Calculated properties

tetragonal HfO₂, point defect C(O)
functional: hybrid DFT (HSE06)
remark: an unsure finite-size correction; the host's gap may be too narrow
(6+/2-) transition level above the valence band: 3.43 eV
(6+/2-) transition level below the conduction band: 2.88 eV

single ruthenium adatom on Mo(110) whose surface layer is a quarter Sb
functional: r²SCAN+rVV10
remark: the adatom is partly embedded, or the surface buckles under it; the added element's arrangement is assumed
ΔEex (exchange with a surface atom): -1.805 eV

gas-phase dissociation MoCl5(NHMe2) → MoCl4(NHMe2) + Cl
functional: ωB97M-V//ωB97X-D3(BJ)
remark: not checked against measurements
dissociation energy at 0 K: 1.60 eV

C54 TiSi2(001) roughened by 0.25 monolayer of its own atoms on random lattice sites, mean of 2 samples, 157 Å² surface cell, with a the shortest axis and c the longest
functional: r²SCAN + Boltzmann transport
remark: this method missed its lab check on pure metals; the bare face reconstructs in this cell; a lower electronic state was found but not used
diffusivity of surface scattering, 1 - p (0 if perfectly specular): 0.723
thickness-normalized surface resistivity contribution, Δρ·t per surface, thick film, current-direction average: 11.88 μΩ cm nm
resistivity increase due to surface scattering times film thickness, per surface, for thick films carrying current along [100]: 12.96 μΩ cm nm
resistivity increase due to surface scattering times film thickness, per surface, for thick films carrying current along [010]: 10.80 μΩ cm nm

amorphous Si3N4 with 4.3 NH2 and 4.3 NH per nm², reaction N-H* + IiPr → N* and (IiPr·H)* (IiPr = 1,3-diisopropylimidazol-2-ylidene), 2.33 nm² cell, gas at 10 Pa
functional: transition-state theory on optB88-vdW//r²SCAN+rVV10
remark: r2SCAN+rVV10 missed its lab check on sticking probabilities; its edge-sharing tetrahedra may be unusually reactive; one patch of a glass that a learned potential made; the product can fall back, so it assumes a further step that takes 1 s; the slab has a lower form
log10 of the site-normalized net reaction rate in s⁻¹ at 150 °C, with competing channels neglected: -4.2
log10 of the site-normalized net reaction rate in s⁻¹ at 250 °C, with competing channels neglected: -5.4
log10 of the site-normalized net reaction rate in s⁻¹ at 350 °C, with competing channels neglected: -6.8
log10 of the site-normalized net reaction rate in s⁻¹ at 450 °C, with competing channels neglected: -7.8

reaction Ru(acac)2(CO)2* → Ru(acac)(CO)2* + acac* on Ru(0001) precovered with 1.3 acac per nm², 1.59 nm² cell, acac: acetylacetonate
functional: harmonic transition-state theory on rev-vdW-DF2
remark: this method missed its lab check on clean surfaces' barriers; the barrier may be too high, as the path starts above the reactants' lowest state; the saddle is mainly another motion than the bond's breaking; may be too fast, as any rise to the separated fragments isn't counted
log10 k_fwd (s⁻¹) at 200 °C: 1.8
log10 k_fwd (s⁻¹) at 300 °C: 3.9
log10 k_fwd (s⁻¹) at 400 °C: 5.4

single O₂ molecule in an interstitial position in amorphous 2:1 In-Zn oxide, charge 0, as a triplet O2 molecule, with O bonded to no metal, and O bonded to Zn at 2.27 Å, Zn at 2.45 Å
functional: DFT (r2SCAN)
remark: a learned potential made the glass
d_O–O: 1.219 Å
largest harmonic vibrational wavenumber with only the defect atoms free to move: 1459 cm^-1
average partial charge of that oxygen from Bader analysis: -0.10 e

BC adsorbed on the (111) facet of CoSi₂ with Si as the terminating layer
functional: rev-vdW-DF2
q_ads (Bader): -2.08 e
work function shift on adsorption at 1 adsorbate per 1.12 nm²: -0.28 eV
highest harmonic wavenumber of the adsorbate: 1231 cm^-1

clean (100)-oriented TiN surface, surface Ti atom (bonded to 5 N, and to Si of the adsorbate; level with the adsorbate-free surface's top heavy atom) beside intact adsorbed SiH2I2, at a coverage of 0.86/nm²
functional: RPBE ΔSCF on r²SCAN+rVV10 geometries
remark: its lab check passed, but had no case like this; partly dissociated, with a bond stretched by over 18%
XPS chemical shift of Ti 2p3/2 from the substrate component: 0.07 eV

aqueous [Si(C2H2O3)(OH)3]⁻, trigonal bipyramidal, singlet, ligand bound by 1 alcohol O and 1 carboxyl O; ligand, in any protonation state: glycolate
functional: B3LYP-D4/C-PCM with no outer waters
bond length from Si to the ligand's alcohol O: 1.686 Å
bond length r(Si–O) to the ligand's carboxyl group: 1.993 Å
smallest Si–O bond length to a hydroxido ligand: 1.669 Å
longest Si–O(hydroxide) bond length: 1.700 Å

GaP, Zn(Ga)-O(P) complex, charge 0, C3v symmetry, local vibrational mode: the highest of 2, 2-fold degenerate
functional: RPBE at r²SCAN's lattice
remark: may lie within the host's longitudinal optical band
ω_harm (64-site cell, 1 k-point): 401 cm^-1

c-In₂O₃, Oᵢ-Si(In) complex, charge +2, spin 1/2, on the In site with 6 O at a mean 2.19 Å, about C1 symmetry, nucleus: O with 1 Si at 1.77 Å and 2 In at 2.21 to 2.25 Å, 2.36 Å from the atom with the most spin
functional: PBEsol on HSE06 geometries
¹⁷O A_iso: -10.6 MHz
¹⁷O axial hyperfine parameter b with A∥ = a + 2b: -17.8 MHz
local spin population from Voronoi analysis: 0.112 electrons

gas-phase reaction Ir(Me-amd)(CO)2 → Ir(CO)2 + Me-amd, Me-amd: N,N'-dimethylacetamidinate
functional: optB88-vdW//PBE0-D3(BJ)
remark: not checked against measurements; spin-orbit coupling is treated only roughly
heat of reaction, ΔH, at 298 K: 408.0 kJ mol⁻¹

the intermediate in the aqueous cleavage of the Si-N bond of Si(OH)3-NH2 (a cluster model of silicon nitride) by acid hydrolysis with H3O⁺, no further explicit waters, etchant at 1 mol/L, associative path; at this point: adduct
functional: B3LYP-D4/C-PCM
Si–N_LG distance (LG: leaving group): 1.881 Å

the aqueous cleavage of the Si-Ge bond of Si(OSiH3)(GeH3)2-GeH3 (a cluster model of SiGe under its native oxide) by F⁻, 3 further explicit waters, etchant at 1 mol/L, associative path
functional: LC-ωPBE-D3(BJ)/SMD//B3LYP-D4
remark: this method missed its lab check; no saddle was found, so a constrained structure stands in for it
ΔG_TS2 relative to the free reactants (Si-Ge breaking, T = 25 °C): 71.7 kJ mol⁻¹

C40 TaSi2(0001) with a flat, clean surface, primitive 2D unit cell of the surface
functional: DFT (r2SCAN)
remark: not checked against measurements
proportion of electrons scattered into another band on reflection: 0.08

amorphous InGaZnO₄ with a low mass density of 4.75 g cm⁻³, H atom (neighbours Ga at 1.53 Å (which has 3 O); nearest O at 2.40 and 2.64 Å) at interstitial H (charge -1; as H on metal; nearest metals Ga at 1.5 Å, In at 3.0 Å, Ga at 3.2 Å, Ga at 3.4 Å and Ga at 3.5 Å)
functional: DFT (r2SCAN)
remark: such values missed their lab check, which had only other elements; a learned potential made the glass; usually not the lowest form at this charge
²H NMR quadrupolar coupling parameter C_Q: 0.077 MHz
electric field gradient asymmetry parameter: 0.04

anatase TiO2 (I41/amd), interstitial Au
functional: r²SCAN with HSE06 band edges
remark: a further charge may be stable; a lower state may be missing
highest stable charge q: 3 e
lowest stable charge state q: 1 e

the reaction H2* → 2 H* on Si-terminated tetragonal MoSi2(112) precovered with 9.7 H per nm², 1.24 nm² cell
functional: rev-vdW-DF2
remark: the barrier may be too high, as the path starts above the reactants' lowest state; the surface itself rearranges; the layer rearranges into a higher form than its reference, and a lower one may exist; DFT didn't follow the whole path
dTS(H–H) of the breaking bond: 0.78 Å
TS imaginary mode frequency with a frozen slab (absolute value): 569 cm^-1
q_ads(TS), net Bader charge: -0.03 e
ZPE correction to the forward barrier: 0.04 eV

O dangling bond on an O with a single Al neighbor near the interface of amorphous Al₂O₃ on single-layer WSe₂, d_int = 1.2 Å (in a-Al₂O₃, from interface #2)
functional: r²SCAN+rVV10
remark: one site in one model; shallow levels aren't counted; the defect moves or rebonds away from this site
lowest-energy charge state throughout the monolayer WSe₂ gap: -1 e

clean Rh(111), surface Rh atom (bonded to 9 Rh, and to N of the adsorbate; 0.3 Å above the adsorbate-free surface's top heavy atom; one of 4 alike) beside reacted Ta(NMe2)5 (split into C8H24N4Ta (on Rh) and C2H6N (on Rh)), at a coverage of 1.01/nm²
functional: r²SCAN ΔSCF on r²SCAN+rVV10 geometries
remark: its lab check passed, but had no case like this; other products may be lower
Fermi-referenced Rh 3d5/2 XPS binding energy calibrated to a single measured peak: 307.11 eV
XPS chemical shift of Rh 3d5/2 from the substrate component: -0.11 eV
Rh 3d5/2 XPS shift due to initial-state effects, measured from the substrate's own peak: -0.28 eV
Rh 3d5/2 core-level shift from the substrate line (final-state part only): 0.17 eV

Cl/Si₀.₅Ge₀.₅(100)-(2×1) at a coverage of one Cl on each dimer atom, etch step (*Ge)(*Si)(*SiCl)GeCl + HCl(g) → (*Ge)(*SiCl)GeCl2 + *SiH (HCl breaking the Ge-Si back bond), at the Ge that starts bonded to Cl at 2.16, Si at 2.41, Si at 2.47 and Ge at 2.44 Å, whose 2.41 Å bond breaks, 1.22 nm² cell
functional: r²SCAN+rVV10
remark: its k-points omit Γ, so the gap may be too wide; one random arrangement of the alloy
highest occupied level of the slab relative to the vacuum level before reaction: -6.30 eV
energy of the lowest unoccupied state of the initial slab, referenced to vacuum: -4.82 eV

O₂_i molecule in a-In-Ga-Zn-O at an In:Ga:Zn atomic ratio of 3:2:1, void-adjacent site where it sits as triplet O₂ in charge state 0, neither O bonded to a metal, EF at the CBM, relative to O₂ gas
functional: hybrid DFT (HSE06)
remark: a learned potential made the glass; not checked against measurements, and a related check on crystals missed; without dispersion; one site in one model
E_form, charge state 0: 1.51 eV
E_form, charge state -1: 0.90 eV
E_form, charge state -2: 0.48 eV

Mo(HF)NF3 adsorbed on Mo/N-terminated β-Mo2N(001)
functional: rev-vdW-DF2
remark: some starts fell apart, so it may be short-lived
q_ads (Bader): -1.57 e
work function shift on adsorption at 1 adsorbate per 1.08 nm²: 0.77 eV
highest harmonic wavenumber of the adsorbate: 3039 cm^-1